CHCHCO(ads) on Co(0001) was studied in rev-vdW-DF2, where its shortest bond from adsorbate C to surface Co equals 1.91 Å, its shortest bond from adsorbate O to surface Co equals 1.99 Å, its longest C-H bond length within the adsorbate equals 1.12 Å, its longest C-C bond length within the adsorbate equals 1.44 Å and its C-O bond length within the adsorbate equals 1.30 Å.